pristine Ru(0001), (2,4-dimethylpentadienyl)(ethylcyclopentadienyl)ruthenium adsorbed on a full inhibitor layer of ethanol (bound by EtOH → C2H5O* + ½ H2; 5.7 per nm²), lateral cell area 1.57 nm², under 10 Pa of gas by transition-state theory on optB88-vdW//r2SCAN+rVV10 (remark: not checked against measurements; with estimated vibrations) -> log10 θ<sub>eq</sub> of the intact molecule at 250 °C, neglecting reactions -8.4
hydroxyl-covered wurtzite ZnO(0001) (bridging OH coverage 5.6 nm⁻²), reaction O-H* + HfCl4 → O-HfCl3* + HCl at a full inhibitor layer of (dimethylamino)trimethylsilane (bound by SiMe3(NMe2) + H* → SiC3H9* + C2H7N; 2.8 per nm²), less one molecule per cell,, lateral cell area 1.44 nm², under 10 Pa of gas by transition-state theory on HSE06-D3(BJ)//r2SCAN+rVV10 (remark: not checked against measurements; from a constrained structure, not a true saddle; the polar slab has an unscreened field; the products lie above the transition state; with estimated vibrations) -> E<sub>a</sub>(from adsorbed state, 250 °C) in the Arrhenius rate law 0.91 eV, log10(k/s⁻¹) from the adsorbed state at 250 °C 4.3, log10 of the fraction of impinging molecules that react at 250 °C 0.0
bare β-Mo2N(001), reaction SiMe3(NMe2) → C5H14NSi* + H* (by C-H scission, on the surface's metal atoms; SiMe3(NMe2) = (dimethylamino)trimethylsilane), 1.44 nm² cell by optB88-vdW//r2SCAN+rVV10 (remark: not checked against measurements; its electronic state is in doubt; r2SCAN+rVV10's magnetism here may be an artefact; the slab has a lower form) -> final-state energy with products adsorbed, relative to reactants at infinite separation -1.81 eV
pristine Co(0001), reaction CoCp(CO)2 → Co(CO)2* + C5H5* (CoCp(CO)2 = dicarbonyl(cyclopentadienyl)cobalt) at a full inhibitor layer of acetylacetone (enol) (bound by Hacac → C5H7O2* + ½ H2; 2.7 per nm²), less one molecule per cell,, 1.47 nm² of surface per supercell by rev-vdW-DF2//r2SCAN+rVV10 (remark: not checked against measurements; other bonds change too) -> final-state energy with products adsorbed, relative to reactants at infinite separation -1.21 eV
clean TiN(100), RuO4 adsorbed on a full inhibitor layer of 1-octanethiol (bound by OctSH → C8H17S* + ½ H2; 5.6 per nm²), less one molecule per cell,, 1.78 nm² of surface per supercell by transition-state theory on rev-vdW-DF2//r2SCAN+rVV10 (remark: not checked against measurements; the reference layer relaxed to a lower form; with estimated vibrations) -> Arrhenius E<sub>des</sub> for intact molecular desorption at 250 °C 4.74 eV, log10 of the molecular desorption rate constant in s⁻¹ at 150 °C -38.6, log10 of the molecular desorption rate constant in s⁻¹ at 250 °C -27.8, log10 of the molecular desorption rate constant in s⁻¹ at 350 °C -20.5
pristine W(110), reaction C6H5* + H2 → C6H6 + H* at a full inhibitor layer of C6H6 (bound by C6H6 → C6H5* + ½ H2; 2.7 per nm²), lateral cell area 1.48 nm², under 10 Pa of gas by transition-state theory on r2SCAN+rVV10 (remark: this method missed its lab check on layers' densities and losses; a lower path may exist; the loss may only thin the layer; the saddle may be that of another motion) -> log10 of net reaction events per site per second at 150 °C, disregarding competing reactions -14.2, log10 of net reaction events per site per second at 250 °C, disregarding competing reactions -8.3, log10 of net reaction events per site per second at 350 °C, disregarding competing reactions -5.3, log10 of net reaction events per site per second at 450 °C, disregarding competing reactions -3.7
pristine Cu(111), bis(acetylacetonato)dicarbonylruthenium adsorbed on a full inhibitor layer of aniline (bound by aniline → C6H6N* + ½ H2; 5.4 per nm²), less one molecule per cell,, lateral cell area 1.48 nm², under 10 Pa of gas by transition-state theory on r2SCAN+rVV10 (remark: not checked against measurements; with estimated vibrations) -> log10 θ<sub>eq</sub> of the intact molecule at 250 °C, neglecting reactions -10.3
bare c-TaN(100) (distorted), reaction Mo(C6H6)2 → Mo(C6H6)* + C6H6*, lateral cell area 1.54 nm², under 10 Pa of gas by transition-state theory on r2SCAN+rVV10 (remark: this method missed its lab check on sticking probabilities; a lower, reacted state exists; a structure isn't fully relaxed; from a constrained structure, not a true saddle; the ideal slab's distortion is peculiar to this cell; with estimated vibrations) -> E<sub>a</sub>(from adsorbed state, 250 °C) in the Arrhenius rate law 0.11 eV, log10 of the prefactor of the reaction from the adsorbed state in s⁻¹ at 250 °C 11.9, log10(k/s⁻¹) from the adsorbed state at 250 °C 10.8, log10 of the fraction of impinging molecules that react at 250 °C 0.0
bare Cu(111) surface relative to amorphous Al<sub>2</sub>O<sub>3</sub> with 7.2 OH nm⁻², initial uptake of tetraisopropoxohafnium with no inhibitor, 10 Pa precursor partial pressure by transition-state theory on optB88-vdW//r2SCAN+rVV10 (no better than guessing on published processes) (remark: r2SCAN+rVV10 missed its lab check on sticking probabilities; first steps on ideal surfaces, not a film's selectivity; one patch of a glass that a learned potential made; the slab has a lower form; this approach missed its lab check on selectivity; uptake on Al2O3 may be too high; uptake on Cu(111) may be too high) -> log10 of the uptake rate ratio of Cu(111) to Al<sub>2</sub>O<sub>3</sub> at 250 °C -0.1, log10 of the uptake rate ratio of Cu(111) to Al<sub>2</sub>O<sub>3</sub> at 350 °C -0.8
α-cristobalite SiO2(101) with 4.9 OCH3 per nm², reaction MoOCl4 → MoOCl4* (with its Mo=O added across a bond of the surface's Si, which opens), 1.63 nm² cell, gas at 10 Pa by transition-state theory on rev-vdW-DF2//r2SCAN+rVV10 (remark: this method missed its lab check on sticking probabilities; the product can fall back, so it assumes a further step that takes 1 s; with estimated vibrations) -> log10 of net reaction events per site per second at 150 °C, disregarding competing reactions -31.3, log10 of net reaction events per site per second at 250 °C, disregarding competing reactions -26.0, log10 of net reaction events per site per second at 350 °C, disregarding competing reactions -24.0, log10 of net reaction events per site per second at 450 °C, disregarding competing reactions -22.7
hydroxylated ZrO<sub>2</sub>(-111) in the monoclinic phase, with 4.5 bridging OH/nm², reaction O-H* + MoO2Cl2 → O-MoO2Cl* + HCl at a full inhibitor layer of (dimethylamino)trimethylsilane (bound by SiMe3(NMe2) + H* → SiC3H9* + C2H7N; 3.0 per nm²), lateral cell area 1.33 nm², under 10 Pa of gas by transition-state theory on HSE06-D3(BJ)//r2SCAN+rVV10 (remark: not checked against measurements; from a constrained structure, not a true saddle; the top may be a constrained point on the way into the layer; with estimated vibrations) -> log10(k/s⁻¹) from the adsorbed state at 400 °C 3.4
bare Pt(111), H2 adsorbed on a full inhibitor layer of acetylacetone (enol) (bound by Hacac → C5H7O2* + ½ H2; 2.4 per nm²), 1.67 nm² cell by r2SCAN+rVV10 (remark: this method missed its lab check on layers' densities and losses) -> adsorption energy of the intact molecule, negative when bound -0.06 eV